lanthanum rhodium germanide LaRhGe3 (I4mm, no. 107) by WC -> near-Fermi-level density of states (DOS, window half-width ≈ 0.2 eV) 0.332 states/eV per atom